A neutral Bi atom on As's site in clean GaAs(001)-(2×4)β2 (lateral cell area of 2.55 nm²) was studied in r2SCAN+rVV10 (remark: this method missed its lab check), where its segregation energy from the seventh atomic layer to the top atomic layer (negative if favourable) equals -1.03 eV, its segregation energy from the seventh atomic layer to the third atomic layer (a fourfold site) (negative if favourable) equals -0.45 eV, its segregation energy from the seventh atomic layer to the third atomic layer (a threefold site next to one anion) (negative if favourable) equals -1.07 eV and its segregation energy from the seventh atomic layer to the fifth atomic layer (negative if favourable) equals -0.22 eV.